Formula; System; Method; Remark; Result
InGaZnO4 (R3m) doped with niobium to 7.7×10²⁰ atoms/cm³ (6.25% of the indium sites); Ga and Zn each in their own layers, supercell of neutral dopants, lattice constants from undoped r2SCAN, 3m dopant site, SOC not included; LAK on r2SCAN geometries; "not checked against measurements; another form is close in energy, and other methods may prefer it"; Fermi energy measured from the bottom of the conduction band 0.973 eV
wurtzite CdS (P63mc) with I on 2.78% of the S sites (5.5×10²⁰ cm⁻³); periodic array of neutral dopants, at the undoped r2SCAN+rVV10 lattice, no spin-orbit coupling; DFT-r2SCAN; not checked against measurements; "EF − EC (rigid-band approximation, undoped host at the same electron concentration) 0.946 eV; Fermi-level density of states N(EF) for the same number of electrons in rigid host bands 1.3e+21 per eV per cm³"
3C-SiC crystal (F-43m) with 1.5×10²¹ sulfur atoms per cubic centimeter incorporated on 3.12% of its carbon sites; without spin-orbit coupling, periodic arrangement of neutral dopant atoms, undoped bulk r2SCAN cell dimensions; LAK on r2SCAN geometries; not checked against measurements; "EF − EC (rigid-band approximation, undoped host at the same electron concentration) 0.940 eV; Fermi-level density of states N(EF) for the same number of electrons in rigid host bands 5.6e+21 per eV per cm³"
diamond (Fd-3m) with Sb on 1.56% of the C sites (2.8×10²¹ cm⁻³); periodic array of neutral dopants, at the undoped r2SCAN lattice, no spin-orbit coupling; HSE06 on r2SCAN geometries; not checked against measurements; EF − EC (undoped host with the same number of electrons in jellium) 0.442 eV
InN:S (P63mc, [S] = 2.0×10²¹ cm⁻³, 6.25% of N sites); without spin-orbit coupling, periodic arrangement of neutral dopant atoms, undoped bulk r2SCAN cell dimensions; HSE06 on r2SCAN geometries; not checked against measurements; EF − EC (undoped host with the same number of electrons in jellium) 2.175 eV
Si-doped AlP (F-43m, 6.25% of Al sites substituted, 1.5×10²¹ cm⁻³); without spin-orbit coupling, periodic arrangement of neutral dopant atoms, undoped bulk r2SCAN cell dimensions; TASK on r2SCAN geometries; not checked against measurements; EF − EC (undoped host with the same number of electrons in jellium) 0.567 eV
Se-substituted AlP (F-43m, 1.56% Se occupancy on the P site, 3.8×10²⁰ cm⁻³); without spin-orbit coupling, periodic arrangement of neutral dopant atoms, undoped bulk r2SCAN cell dimensions; TASK on r2SCAN geometries; not checked against measurements; Fermi energy measured from the bottom of the conduction band 0.233 eV
CdS:Cl (wurtzite, P6₃mc) with Cl replacing 1.39% of the S atoms (2.8×10²⁰ cm⁻³); without spin-orbit coupling, r2SCAN+rVV10 cell size and shape kept as before doping, periodically spaced neutral dopants; DFT-r2SCAN; not checked against measurements; "EF − EC (rigid-band approximation, undoped host at the same electron concentration) 0.679 eV; Fermi-level density of states N(EF) for the same number of electrons in rigid host bands 8.2e+20 per eV per cm³"
Se-doped AlP (F-43m, 6.25% of P sites substituted, 1.5×10²¹ cm⁻³); without spin-orbit coupling, periodic arrangement of neutral dopant atoms, undoped bulk r2SCAN cell dimensions; HSE06 on r2SCAN geometries; not checked against measurements; EF − EC (undoped host with the same number of electrons in jellium) 0.548 eV
MgZnO2 (Pmc21) with Nb on 3.12% of the Mg sites (6.6×10²⁰ cm⁻³); ordered alloy, periodic array of neutral dopants, at the undoped r2SCAN lattice, no spin-orbit coupling; TASK on r2SCAN geometries; not checked against measurements; "EF − EC (rigid-band approximation, undoped host at the same electron concentration) 0.687 eV; Fermi-level density of states N(EF) for the same number of electrons in rigid host bands 1.6e+21 per eV per cm³"
MgZnO2 (Pmc2₁) with 12.5% Al substitution for Mg (2.6×10²¹ cm⁻³); ordered alloy phase, periodic dopants in the neutral charge state, undoped r2SCAN lattice vectors, spin-orbit effects omitted; TASK on r2SCAN geometries; not checked against measurements; "EF − EC (rigid-band approximation, undoped host at the same electron concentration) 1.484 eV; Fermi-level density of states N(EF) for the same number of electrons in rigid host bands 3.4e+21 per eV per cm³"
Si-doped BP (F-43m, 6.25% of B sites substituted, 2.7×10²¹ cm⁻³); without spin-orbit coupling, periodic arrangement of neutral dopant atoms, undoped bulk r2SCAN cell dimensions; HSE06 on r2SCAN geometries; not checked against measurements; EF − EC (undoped host with the same number of electrons in jellium) 0.486 eV
cubic BN (F-43m) with Se on 3.12% of the N sites (2.7×10²¹ cm⁻³); periodic array of neutral dopants, at the undoped r2SCAN lattice, no spin-orbit coupling; LAK on r2SCAN geometries; not checked against measurements; EF − EC (undoped host with the same number of electrons in jellium) 0.725 eV
Si-substituted GaSb (F-43m, 1.56% Si occupancy on the Ga site, 2.7×10²⁰ cm⁻³); without spin-orbit coupling, r2SCAN+rVV10 cell size and shape kept as before doping, periodically spaced neutral dopants; DFT-r2SCAN; not checked against measurements; "EF − EC (rigid-band approximation, undoped host at the same electron concentration) 0.424 eV; Fermi-level density of states N(EF) for the same number of electrons in rigid host bands 1.9e+21 per eV per cm³"
BAs (F-43m) with Ge on 6.25% of the B sites (2.3×10²¹ cm⁻³); periodic array of neutral dopants, at the undoped r2SCAN lattice, no spin-orbit coupling; HSE06 on r2SCAN geometries; not checked against measurements; "EF − EC (rigid-band approximation, undoped host at the same electron concentration) 0.450 eV; Fermi-level density of states N(EF) for the same number of electrons in rigid host bands 9.2e+21 per eV per cm³"
InGaZnO4 (R3m) containing 1.4×10²¹ cm⁻³ of La_Zn defects (11.1% of Zn sites); Ga/Zn layer-ordered crystal, periodic neutral dopants, pristine r2SCAN cell, no SOC; DFT-r2SCAN; not checked against measurements; "EF − EC (rigid-band approximation, undoped host at the same electron concentration) 1.338 eV; Fermi-level density of states N(EF) for the same number of electrons in rigid host bands 2.1e+21 per eV per cm³"